r2SCAN+rVV10 run on film of CdSe (110) (F-43m) on SiO2 (10-10) (P3221), fit 3 finished: d_min (film–substrate) = 2.10 angstrom
r2SCAN+rVV10 run on film of Al (100) (Fm-3m) on ZnSb2O6 (100) (P42/mnm) finished: d_min (film–substrate) = 1.76 angstrom, interface dipole = -1.41 eV